Formula & Symmetry & Method & V/N [Å³ per atom] \\
\hline
Mg$_7$Li & P-6m2 & PBEsol & 22.0 \\
ScCdGe & P6$_3$mc & PBE & 20.2 \\